ordered Ga0.875Al0.125S (#156), -1% [11-20] uniaxial strain / r²SCAN+D3(BJ) / lowest optical phonon at the zone centre (negative if imaginary): 15.17 cm⁻¹
Mg2Cd3Se2Te3 (#44), under 2 GPa pressure / GGA-PBEsol (remark: doubtful) / mean electronic relative permittivity: 6.965 / long-wavelength refractive index (mean over directions): 2.639